Calculated properties

## Al1 As1 in F-43m, no. 216, arsenic replacing aluminum at the intrinsic stacking fault on the (111) plane, defect charge of 0
DFT (r2SCAN) results
net atomic charge of As from Bader analysis, site nearest the fault plane: 0.25 e
nearest-neighbor distance of As on the site nearest the fault plane: 2.607 Å
arsenic Bader net charge away from the fault (bulk-like site): 0.25 e
As nearest-neighbour distance far from the fault plane: 2.604 Å
ΔV_rel at a site remote from the fault plane: 9.2 Å3

## Ag in Fm-3m, no. 225, substitutional As on the Ag site at the maximum of the generalized stacking fault energy (GSFE) curve for 1/6[11-2] slip on the (111) plane
DFT (r2SCAN) results
net atomic charge of As from Bader analysis, site nearest the fault plane: -0.33 e
nearest-neighbor distance of As on the site nearest the fault plane: 2.835 Å
arsenic Bader net charge away from the fault (bulk-like site): -0.32 e
As nearest-neighbour distance far from the fault plane: 2.914 Å
ΔV_rel at a site remote from the fault plane: 1.9 Å3

## As1 Ga1, Mo_i center, charge 0, atom: As with 4 Ga at 2.44 to 2.51 Å and 1 Mo at 2.86 Å, 2.9 Å from the defect
DFT (r2SCAN) results
ground-state Bader charge of As: -0.73 e
change in As Bader charge relative to the perfect crystal: -0.06 e

## monoclinic ZrO2, As_O center, charge -1, on the O site with 3 Zr at 2.05 to 2.16 Å, atom: As with 5 Zr at 2.46 to 3.08 Å and 8 O at 2.75 to 3.11 Å, part of the defect
DFT (r2SCAN) results
ground-state Bader charge of As: -1.19 e

## bare In0.5Ga0.5As(110), surface As atom (bonded to Ga and 2 In; level with the surface's top heavy atom; one of 3 alike)
r²SCAN on r²SCAN+rVV10 geometries results
remark: the alloy is an ordered stand-in
Bader charge on As in the ground state: -0.64 e
Bader charge of As with the core hole (hole charge included): -0.69 e

## alpha-quartz SiO2 in P3221, As on Si's site next to interstitial H, charge 0, atom: As with 3 O at 1.77 to 1.79 Å, part of the defect
DFT (r2SCAN) results
ground-state Bader charge of As: 1.79 e

## wurtzite GaN in P63mc, As on N's site next to F on N's site, charge +2, atom: As with 4 Ga at 2.23 to 2.28 Å, part of the defect
DFT (r2SCAN) results
ground-state Bader charge of As: -0.91 e